We ran r2SCAN on RuSiU (Pnma) and found that its D(E_F) is 0.78 per eV per atom. When Pd3Pt2Ta2 (C2/m) is calculated with r2SCAN, the asymmetry parameter of the electric field gradient at Ta is 0.27, the Pt-site V_zz is 9.29 ×10²¹ V/m² and the asymmetry parameter of the electric field gradient at Pt is 0.79. We ran r2SCAN with HSE06 band edges on an Y atom occupying a Ba lattice site (YBa) in Ba2LaO6Sb (R-3) (under the most favorable growth conditions for the defect) and found that its defect formation energy E^f for a mid-gap Fermi level is 2.09 eV. When Pd on Hf's site in HfO2 (Pca21) is calculated with r2SCAN with HSE06 band edges, the double acceptor level (-/2-) above E_v is 2.92 eV, the double acceptor level (-/2-) below E_c is 3.16 eV, the triple acceptor level (2-/3-) above E_v is 3.90 eV, the triple acceptor level (2-/3-) below E_c is 2.18 eV, the transition level (3-/4-) above E_v is 4.31 eV and the transition level (3-/4-) below E_c is 1.78 eV.